First-principles data

SiO2(101) (α-cristobalite, 4.9 NH2/nm²), band of the antisymmetric Si-C stretch of CH3 bonded to Si (mixed with the rock of CH3 bonded to Si; symmetric Si-N stretch of NH bonded to two Si; the higher in wavenumber of 2 such; one mode per cell) at the reacting site after the step N-H* + SiMe3(NMe2) → N-SiMe3* + HNMe2, simulation cell of 1.6 nm² / rev-vdW-DF2 (remark: not checked against measurements; one of several forms of this termination; the product may have lower forms) / IR intensity per cell with the field normal to the surface 0.0 km/mol
gaseous WCp(CO)2⁻, triplet, anion of: dicarbonyl(cyclopentadienyl)tungsten / PBE0-D3(BJ)//ωB97X-D3(BJ) (remark: a ground state's spin is unsure) / electronic energy difference (singlet minus triplet) 0.01 eV
bare Mo(110), tricarbonyl(trimethylenemethane)ruthenium adsorbed on a full inhibitor layer of aniline (bound by aniline → C6H6N* + ½ H2; 2.6 per nm²), less one molecule per cell,, 1.54 nm² cell, gas at 10 Pa / transition-state theory on r²SCAN+rVV10 (remark: not checked against measurements; the adsorbed molecule has taken so much charge that it has all but reacted; with estimated vibrations) / log10 of the fractional coverage of physisorbed or chemisorbed intact molecules in equilibrium with the gas at 250 °C, not counting reactions 0.0
amorphous InGaZnO4, Zn atom (bonded to 4 O; to 5 O without the defect; 3.45 Å from the defect) at interstitial H (charge +1; as a hydroxyl; nearest metals Ga at 2.4 Å, Ga at 2.5 Å, Zn at 2.7 Å, Ga at 3.0 Å and Ga at 3.1 Å) / r2SCAN meta-GGA (remark: not checked against measurements; a learned potential made the glass; without the cell's charged background, about 0.2 eV higher per unit of positive charge; with the core hole its sign may differ) / initial-state contribution to the Zn 1s binding energy shift from the average over Zn atoms in the defect-free film 0.33 eV / change in the atom's initial-state Zn 1s binding energy on introducing the defect 0.28 eV
tetragonal (P42/nmc) Hf0.5Zr0.5O2 with Mg on 3.12% of the cation sites and compensating vacancies on 1.56% of the O sites, clamped to the polar phase's (001) plane at +1% biaxial strain, in its own lowest orientation, one quasi-random Zr16Hf15MgO63 cell / r²SCAN+rVV10 (remark: the tetragonal cell is distorted, and is tetragonal only on average) / effective coordination number of oxygen 3.2 / mean O bond length 2.135 Å
polar dissociation of an isolated SiFBr2I molecule to SiFBrI⁺ and Br⁻ by electron impact / r²SCAN-D4//ωB97X-D3(BJ) (remark: not checked against measurements) / thermodynamic energy threshold E_thr at 0 K 8.28 eV
w-AlN, Va_Al-C_N pair, charge -2, atom: Al with 3 N at 1.88 to 1.95 Å and 1 C at 1.92 Å, 1.9 Å from the defect / HSE06 ΔSCF on r²SCAN geometries (remark: such values missed their lab check, which had only other elements) / binding-energy shift of the Al 2p photoemission peak from its position in the defect-free material -1.17 eV
the aqueous cleavage of the Si-O bond of Si(OSi(OH)3)2F-OSi(OH)3 (a cluster model of SiO2) by H3PO4, 3 further explicit waters, etchant at 1 mol/L, associative path / r²SCAN-D4/SMD//B3LYP-D4 (remark: this method missed its lab check; the change with temperature is unreliable) / log₁₀(k_TST/s⁻¹) per bond (80 °C, [etchant] = 1 M) 2.3 / log₁₀(k_TST/s⁻¹) per bond (160 °C, [etchant] = 1 M) 2.0